DFT (LDA) gives VMoCo₂P₄ in P6̄m2 (+3% uniaxial strain along [0001], other dimensions held) a density of states within about 0.2 eV of the Fermi energy of 0.444 states/eV per atom, a strain-induced change in total energy of 13.60 meV per atom and a uniaxial tensile stress (negative in compression) of 11.62 GPa.
r2SCAN+rVV10 gives Sn₄Pd in Ccce (remark: doubtful) a density of states within about 0.2 eV of the Fermi energy of 0.317 states/eV per atom.